Calculated properties

LDA run on SnHfS₄, ultrathin sheet finished: computed direct band gap = 0.822 eV